PET-MAD-S 1.6 (machine-learned potential) run on Ti4Sc2C3 (C2/m) finished: bulk modulus = 114 GPa